Computed values

optB86b-vdW on r²SCAN geometries gives hafnium diffusion by exchange with a vacancy in titanium nitride in Fm-3m, cubic (Ti-site substitutional–vacancy pair, vacancy also on the Ti site) (remark: not checked against measurements; activation energies built on it missed their lab check) a migration barrier in all three dimensions of 4.65 eV and a highest saddle-point energy for solute jumps, relative to the most stable solute–vacancy pair of 4.65 eV.

RPBE gives diffusion of the pair of substitutional C and a vacancy on N sites along the (10-12) twin boundary in WC-type TaN (remark: not checked against measurements) a diffusion barrier along [1-210] of 3.23 eV, a diffusion barrier along [10-1-1] of 4.04 eV, an excess migration barrier over bulk for the easiest direction of -0.74 eV and a migration barrier in the easiest direction minus the bulk's, plus the segregation energy of -2.23 eV.

RPBE on r²SCAN geometries predicts that Zr migration by the vacancy mechanism in OsAl in Pm-3m (on Al's site, paired with a vacancy of Al) (remark: not checked against measurements; an upper bound; activation energies built on it missed their lab check) has a migration barrier in all three dimensions of 3.76 eV and a highest saddle-point energy for solute jumps, relative to the most stable solute–vacancy pair of 3.76 eV.

RPBE gives diffusion of the pair of substitutional Sb and a vacancy on Si sites along the Σ5 (310)[001] symmetric tilt grain boundary in fluorite CoSi2 (remark: not checked against measurements; a lower path may exist) a diffusion barrier along [001] of 2.27 eV, a diffusion barrier along [1-30] of 2.38 eV, an excess migration barrier over bulk for the easiest direction of 0.72 eV and a migration barrier in the easiest direction minus the bulk's, plus the segregation energy of -1.31 eV.

RPBE predicts that diffusion of the Ti self-interstitial along the coincidence interface of C54 TiSi2(001) with N-terminated wurtzite AlN(000-1) (lattice-matched with 4:9 surface cells at a relative rotation of 0.1°, AlN lattice strained 2.5% and 1.9%, lattice parameters ordered a < b < c) (remark: the same calculation in r2SCAN missed its lab check; an idealized interface; the defect's lowest form includes an antisite, and might come apart) has a diffusion barrier along [110] of 1.39 eV and a migration barrier in the plane, perpendicular to [110] of 1.39 eV.

PBEsol on r²SCAN geometries predicts that tantalum diffusion by exchange with a vacancy in Nb4N3 in I4/mmm, tetragonal (Nb-site substitutional–vacancy pair, vacancy also on the Nb site) (remark: not checked against measurements; activation energies built on it missed their lab check) has an Em in the (001) plane of 3.45 eV, an upper bound on the 3D migration barrier of 4.57 eV and a highest saddle-point energy for solute jumps, relative to the most stable solute–vacancy pair of 3.45 eV.

HSE06 predicts that migration of the S_N–V_N pair in cubic boron nitride (path: the lowest for long-range travel, charge +2) (remark: the pair may not be bound; not checked against measurements) has a migration energy of 7.35 eV, a ΔVm (> 0 if the migration barrier rises under compression) of 3.3 Å³, a strain derivative of the migration barrier for biaxial strain in the (001) plane (tensile positive), minimum over orientations of -365 meV/%, a strain derivative of the migration barrier for biaxial strain in the (001) plane (tensile positive), maximum over orientations of 253 meV/%, a smallest signed change in migration barrier per unit tensile strain over all orientations, uniaxial stress along [110] of -250 meV/% and a (∂Em/∂ε)_max over orientations, uniaxial stress along [110], tension positive of 180 meV/%.

HSE06 predicts that Al_i diffusion in magnesium oxide (path: the lowest for long-range travel, charge +1) (remark: not checked against measurements) has a migration energy of 1.61 eV, a ΔVm (> 0 if the migration barrier rises under compression) of 3.2 Å³, a strain derivative of the migration barrier for biaxial strain in the (001) plane (tensile positive), minimum over orientations of -210 meV/%, a strain derivative of the migration barrier for biaxial strain in the (001) plane (tensile positive), maximum over orientations of 36 meV/%, a smallest signed change in migration barrier per unit tensile strain over all orientations, uniaxial stress along [110] of -178 meV/% and a (∂Em/∂ε)_max over orientations, uniaxial stress along [110], tension positive of 44 meV/%.

RPBE predicts that diffusion of the Ti vacancy along the (113) twin boundary in C54 TiSi2 (axes labelled shortest to longest as a, b, c) (remark: not checked against measurements) has a diffusion barrier along [1-10] of 2.54 eV.

r2SCAN gives V migration by the interstitial mechanism in NbC in Fm-3m (remark: not checked against measurements) a migration barrier in all three dimensions of 1.11 eV and a solution energy at the highest saddle point, relative to bulk V of 7.27 eV.

RPBE gives diffusion of the pair of substitutional Ni and a vacancy on Cu sites along the (112)[1-10] symmetric tilt grain boundary in θ-CuAl2 (remark: not checked against measurements; a path might leave an antisite behind; a lower path may exist) a diffusion barrier along [1-10] of 2.15 eV, a diffusion barrier along [11-1] of 2.15 eV, an excess migration barrier over bulk for the easiest direction of 0.88 eV and a migration barrier in the easiest direction minus the bulk's, plus the segregation energy of -0.02 eV.

RPBE on r²SCAN geometries gives tin diffusion by exchange with a vacancy in trinickel silicide in Pm-3m, cubic (starting from an Sn_Ni–V_Ni pair, whose minimum-energy arrangement puts Sn on the Si sublattice) (remark: not checked against measurements; an upper bound; activation energies built on it missed their lab check) a migration barrier in all three dimensions of 1.16 eV and a highest saddle-point energy for solute jumps, relative to the most stable solute–vacancy pair of 0.56 eV.

RPBE on r²SCAN geometries predicts that Li migration by the vacancy mechanism in ScAl in Pm-3m (on Sc's site, paired with a vacancy of Sc) (remark: not checked against measurements; the whole cell distorts, so it may depend on the cell's size; an upper bound; activation energies built on it missed their lab check) has a migration barrier in all three dimensions of 1.52 eV and a highest saddle-point energy for solute jumps, relative to the most stable solute–vacancy pair of 1.09 eV.

PBEsol on r²SCAN geometries gives Al_i diffusion in ruthenium monosilicide in Pm-3m, cubic (remark: not checked against measurements) a migration barrier in all three dimensions of 1.90 eV, a solution energy at the highest saddle point, relative to bulk Al of 7.76 eV, a true interstitial energy above the ground-state configuration on a host lattice site of 1.87 eV and a migration barrier for purely interstitial diffusion, without occupying a host lattice site of 0.80 eV.

r2SCAN gives tin diffusion by exchange with a vacancy in Ti2CN in I41/amd, tetragonal (ordered alloy, substitutional on the Ti site, paired with a Ti vacancy) (remark: not checked against measurements; activation energies built on it missed their lab check) a migration barrier in all three dimensions of 4.36 eV and a highest saddle-point energy for solute jumps, relative to the most stable solute–vacancy pair of 2.42 eV.

r2SCAN gives Rh_i diffusion in dimolybdenum carbide in Pbcn, orthorhombic (lattice constants a < c < b) (remark: not checked against measurements) a diffusion barrier along [001] of 1.01 eV, a migration barrier in all three dimensions of 1.46 eV and a solution energy at the highest saddle point, relative to bulk Rh of 5.86 eV.

PBEsol on r²SCAN geometries predicts that rhodium diffusion by exchange with a vacancy in zirconium nitride in Fm-3m, cubic (N-site substitutional–vacancy pair, vacancy also on the N site) (remark: not checked against measurements; activation energies built on it missed their lab check) has a migration barrier in all three dimensions of 3.31 eV and a highest saddle-point energy for solute jumps, relative to the most stable solute–vacancy pair of 2.25 eV.

RPBE on r²SCAN geometries gives hafnium diffusion by exchange with a vacancy in tantalum disilicide in P6222, hexagonal (Ta-site substitutional–vacancy pair, vacancy also on the Ta site) (remark: not checked against measurements; an upper bound; activation energies built on it missed their lab check) a diffusion barrier along [001] of 5.41 eV, an upper bound on the 3D migration barrier of 5.43 eV and a highest saddle-point energy for solute jumps, relative to the most stable solute–vacancy pair of 4.65 eV.

r2SCAN gives diffusion of the pair of substitutional Mg and a vacancy on Si sites along the (112)[1-10] symmetric tilt grain boundary in C11b MoSi2 (remark: not checked against measurements) a diffusion barrier along [1-10] of 2.22 eV, a diffusion barrier along [11-1] of 3.24 eV, an excess migration barrier over bulk for the easiest direction of 1.36 eV and a migration barrier in the easiest direction minus the bulk's, plus the segregation energy of -0.96 eV.

PBEsol on r²SCAN geometries predicts that Sb migration by the interstitial mechanism in WSi2 in I4/mmm (remark: not checked against measurements) has an Em in the (001) plane of 2.95 eV and an upper bound on the 3D migration barrier of 4.03 eV.

PBEsol on r²SCAN geometries predicts that bismuth diffusion by exchange with a vacancy in diniobium nitride in P-31m, trigonal (Nb-site substitutional–vacancy pair, vacancy also on the Nb site) (remark: not checked against measurements; activation energies built on it missed their lab check) has an Em in the (001) plane of 4.30 eV, an upper bound on the 3D migration barrier of 4.63 eV and a highest saddle-point energy for solute jumps, relative to the most stable solute–vacancy pair of 4.30 eV.

RPBE on r²SCAN geometries predicts that bismuth diffusion by exchange with a vacancy in scandium trialuminide in Pm-3m, cubic (Al-site substitutional–vacancy pair, vacancy also on the Al site) (remark: not checked against measurements; activation energies built on it missed their lab check) has a migration barrier in all three dimensions of 1.10 eV and a highest saddle-point energy for solute jumps, relative to the most stable solute–vacancy pair of 0.68 eV.

HSE06 on r²SCAN geometries predicts that Si_i diffusion in Ta2AlC in P63/mmc, hexagonal (remark: not checked against measurements; a hybrid on so coarse a k-mesh is unreliable in a metal) has an Em in the (001) plane of 0.43 eV.

RPBE gives the silicon vacancy at the calcium/silicon-terminated (10-11) face of CaSi2 in the R-3m structure (most stable bulk-truncated termination) (remark: the same calculation in r2SCAN missed its lab check on pure metals' adatoms; may depend on the cell's size; uses lower magnetic states in which it wasn't relaxed; this ideal face wouldn't be stable in equilibrium) a diffusion barrier Em along [010] of 0.99 eV and a diffusion activation energy Q = E_f + Em along [010], stoichiometric crystal at 300 °C of 1.44 eV.

RPBE on r²SCAN geometries predicts that Os migration by the interstitial mechanism in V2AlC in P63/mmc (remark: not checked against measurements) has an Em in the (001) plane of 0.57 eV, an upper bound on the 3D migration barrier of 5.73 eV and a solution energy at the highest saddle point, relative to bulk Os of 3.78 eV.

PBEsol on r²SCAN geometries gives iron diffusion by exchange with a vacancy in rhodium silicide in Pnma, orthorhombic (Rh-substitutional, in a pair with V_Rh, axes chosen so that c > a > b) (remark: not checked against measurements; an upper bound; activation energies built on it missed their lab check) a diffusion barrier along [010] of 2.77 eV, an upper bound on the migration barrier within the (001) plane of 2.77 eV, an upper bound on the 3D migration barrier of 3.25 eV and a highest saddle-point energy for solute jumps, relative to the most stable solute–vacancy pair of 2.83 eV.

PBEsol on r²SCAN geometries predicts that Cr migration by the vacancy mechanism in Re in P63/mmc (on Re's site, paired with a vacancy of Re) (remark: not checked against measurements) has a migration barrier in all three dimensions of 1.52 eV, a highest saddle-point energy for solute jumps, relative to the most stable solute–vacancy pair of 1.18 eV and a solute–vacancy binding enthalpy at 0 K (positive when the pair is bound) of 0.09 eV.

optB86b-vdW on r²SCAN geometries predicts that Os migration by the vacancy mechanism in Ni2Al3 in P-3m1 (on Ni's site, paired with a vacancy of Ni) (remark: not checked against measurements; activation energies built on it missed their lab check) has an Em in the (001) plane of 2.85 eV, an upper bound on the 3D migration barrier of 2.92 eV and a highest saddle-point energy for solute jumps, relative to the most stable solute–vacancy pair of 2.85 eV.

r2SCAN predicts that ruthenium diffusion by exchange with a vacancy in nickel disilicide in Fm-3m, cubic (Ni-site substitutional–vacancy pair, vacancy also on the Ni site) (remark: not checked against measurements; an upper bound; activation energies built on it missed their lab check) has a migration barrier in all three dimensions of 4.25 eV and a highest saddle-point energy for solute jumps, relative to the most stable solute–vacancy pair of 4.18 eV.

PBEsol on r²SCAN geometries predicts that gallium diffusion by exchange with a vacancy in RuTi in Pm-3m, cubic (Ti-site substitutional–vacancy pair, vacancy also on the Ti site) (remark: not checked against measurements; an upper bound; activation energies built on it missed their lab check) has a migration barrier in all three dimensions of 2.69 eV and a highest saddle-point energy for solute jumps, relative to the most stable solute–vacancy pair of 2.02 eV.

PBEsol on r²SCAN geometries predicts that scandium diffusion by exchange with a vacancy in tantalum carbide in Fm-3m, cubic (Ta-site substitutional–vacancy pair, vacancy also on the Ta site) (remark: not checked against measurements; a saddle isn't fully relaxed; activation energies built on it missed their lab check) has a migration barrier in all three dimensions of 5.88 eV and a highest saddle-point energy for solute jumps, relative to the most stable solute–vacancy pair of 4.89 eV.

r2SCAN gives in-plane migration of the F interstitial along the Σ5 (310)[001] symmetric tilt boundary of CsCl-structure IrAl (remark: not checked against measurements) a diffusion barrier along [001] of 0.74 eV, a diffusion barrier along [1-30] of 3.67 eV, an excess migration barrier over bulk for the easiest direction of 0.25 eV and a migration barrier in the easiest direction minus the bulk's, plus the segregation energy of -3.59 eV.